First-principles data

With DFT (PBEsol), we obtain for NbV2Ru6Zn3 in Immm a longitudinal sound velocity v$_l$ (polycrystalline) of 5.963 km s⁻¹, a polycrystalline transverse sound velocity of 2.902 km s⁻¹ and a θ$_D$ from the mean sound velocity of 407.9 K.